r2SCAN predicts that a (100)-oriented surface of gadolinium scandate (space group Pnma) (atoms: as cut, against: InP) has a semilocal IP of 7.42 eV, a CBM depth below vacuum (semi-local functional) of 2.80 eV, an E_CBM − E_CBM(InP) at the semi-local DFT level of 1.54 eV, a VBO for holes coming from InP (non-hybrid DFT) of 2.05 eV and a lowest charge injection barrier from InP with no hybrid-functional correction of 1.54 eV.